Computed values

compound; space group; case; theory; remark; γ_surf [J/m²]
Ta5Au; Cmmm; (100) surface, 3.4 Å film; GGA-PBEsol; -; 2.75
CdZn3Se2Te2; P3m1; (11-20) surface, 6.3 Å film; SevenNet-0 (machine-learned potential); -; 0.16
(100) LaCuS2 surface; Pnma, no. 62; 21.5 Å thick film; r2SCAN+SOC; doubtful: it includes the strain energy of another functional's geometry; 0.54
(100) Ba2SrS3 surface; Immm, no. 71; 11.0 Å thick film; PET-MAD-S 1.6 (machine-learned potential); -; 0.81
(11-20) Ag3Cu surface; R-3m, no. 166; 12.7 Å thick film; r2SCAN+SOC; doubtful: it includes the strain energy of another functional's geometry; 1.10
(110) Hf3MnN surface; Cmcm, no. 63; 12.4 Å thick film; r²SCAN; doubtful; 1.71
(10-10) Y2MnGa3 surface; P63/mmc, no. 194; 4.8 Å thick film; GGA-PBEsol; -; 1.23
(11-20) HfAuAl surface; P-6m2, no. 187; 6.6 Å thick film; GGA-PBEsol; -; 1.89
(11-20) Li2TiN2 surface; P-3m1, no. 164; 7.6 Å thick film; LDA; doubtful: it includes the strain energy of another functional's geometry; 2.03
(110) CaRhN surface; P4/mmm, no. 123; 12.6 Å thick film; N12; doubtful: it includes the strain energy of another functional's geometry; 0.76
(10-10) Y3RhGa3Sn2 surface; P-62m, no. 189; 12.4 Å thick film; r2SCAN+SOC; doubtful: it includes the strain energy of another functional's geometry; 0.90
(10-10) Ti4Ru surface; R-3m, no. 166; 8.9 Å thick film; HSE03; doubtful: it includes the strain energy of another functional's geometry; 2.46